VNi9Ga2 (space group P4/mmm) / r2SCAN meta-GGA / V local moment: -0.14 μ_B